{"formula": "acid–base equilibrium [TiF(H2O)5]²⁺ ⇌ H⁺ + [TiF(OH)(H2O)4]⁺ in aqueous medium", "xc": "PBE0-D3(BJ)/SMD//B3LYP-D4 with no outer waters and a literature proton hydration energy", "remark": "the same calculation in ωB97M-V/SMD missed its lab check; the method's mean absolute error on like measurements is 4.1 log units", "pKa at 25 °C": 3.0}
{"formula": "a-InZnO (In:Zn = 1:5)", "case": "O atom (bonded to 1 In and 3 Zn; 3.33 Å from the defect) at an O vacancy holding two H (charge 0; as two H on metals; the missing O was bonded to 4 Zn; nearest metals Zn at 1.9 Å, Zn at 1.9 Å, Zn at 2.3 Å, Zn at 2.4 Å and Zn at 3.1 Å)", "xc": "r2SCAN", "remark": "such values missed their lab check; a learned potential made the glass", "quadrupole coupling C_Q of ¹⁷O [MHz]": 1.59, "field-gradient asymmetry η": 0.77}